[r2SCAN with half a core hole] glassy InGaZnO4, O atom (neighbours Ga at 1.87 Å (which has 5 O), Ga at 1.91 Å (4 O), In at 2.19 Å (5 O), In at 2.38 Å (6 O)), defect-free, quenched sample 3, 1 eV broadening, energy scale calibrated to ZnO's measured peak (remark: not checked against measurements; a learned potential made the glass): oxygen K-edge photoabsorption cross section at peak 1 of 2 = 1.15 Mb, O K-edge XAS intensity at the top of peak 2 of 2 (as a cross section) = 0.82 Mb